{"formula": "ordered Ga₀.₅Al₀.₅N", "sg": "P3m1, No. 156", "case": "+3% shear strain between [0001] and [1-100]", "xc": "PET-OMAD-S (machine-learned potential)", "strain energy [meV/atom]": 2.900, "shear stress [GPa]": 2.812}
{"formula": "ordered Mg₀.₅Zn₀.₅O", "sg": "Pmn2₁, No. 31", "case": "+3% uniaxial strain along [010]", "xc": "PET-OMat-S (machine-learned potential)", "strain energy [meV/atom]": 2.507, "uniaxial normal stress (compression negative) [GPa]": 2.328}
{"formula": "ordered MoS₀.₅Se₁.₅", "sg": "P-3m1, No. 164", "case": "-1.6% biaxial strain in the (0001) plane", "xc": "GFN1-xTB (tight binding)", "remark": "doubtful: it relaxed to a cell whose proportions differ from the given one's by over 8%", "strain energy [meV/atom]": 5.153, "⟨σ_∥⟩ (tension positive) [GPa]": -2.704}
{"formula": "2H-gallium(III) arsenide", "case": "-2% biaxial strain in the (10-10) plane", "xc": "GGA-PBE", "strain energy [meV/atom]": 8.604, "⟨σ_∥⟩ (tension positive) [GPa]": -2.918}
{"formula": "Al2PAs", "sg": "R3m", "case": "+2.25% biaxial strain in the (11-20) plane", "xc": "SevenNet-0+D3(BJ) (machine-learned potential)", "strain energy [meV/atom]": 10.16, "⟨σ_∥⟩ (tension positive) [GPa]": 3.378}
{"formula": "κ-aluminium oxide", "case": "+2% biaxial strain in the (001) plane, other dimensions held", "xc": "r²SCAN", "strain energy [meV/atom]": 11.98, "⟨σ_∥⟩ (tension positive) [GPa]": 10.25}
{"formula": "CuAu-ordered InGaSb2", "sg": "P-4m2", "case": "+2% uniaxial strain along [110]", "xc": "AM05", "strain energy [meV/atom]": 1.782, "uniaxial normal stress (compression negative) [GPa]": 0.937}
{"formula": "CsSb₂Se₄", "sg": "P-1, No. 2", "case": "+2% biaxial strain in the (001) plane", "xc": "MACE-MPA-0+D3(BJ) (machine-learned potential)", "strain energy [meV/atom]": 2.268, "⟨σ_∥⟩ (tension positive) [GPa]": 0.569}
{"formula": "Mg₆Zn₂CN", "sg": "P4/mmm, No. 123", "case": "+1.6% biaxial strain in the (100) plane", "xc": "PET-OMat-S (machine-learned potential)", "strain energy [meV/atom]": 3.413, "⟨σ_∥⟩ (tension positive) [GPa]": 2.011}
{"formula": "Ti4CoAl7", "sg": "Imm2", "case": "-3% biaxial strain in the (001) plane", "xc": "SevenNet-l3i5 (machine-learned potential)", "strain energy [meV/atom]": 11.91, "⟨σ_∥⟩ (tension positive) [GPa]": -4.517}
{"formula": "CdHgZnTe3", "sg": "Imm2", "case": "-1.5% biaxial strain in the (001) plane", "xc": "CHGNet 0.3.0 (machine-learned potential)", "strain energy [meV/atom]": 0.473, "⟨σ_∥⟩ (tension positive) [GPa]": -0.136}
{"formula": "ordered Mg₀.₂₅Zn₀.₇₅O", "sg": "P3m1, No. 156", "case": "-1% uniaxial strain along [0001]", "xc": "PET-MAD-S 1.6 (machine-learned potential)", "strain energy [meV/atom]": 0.455, "uniaxial normal stress (compression negative) [GPa]": -1.239}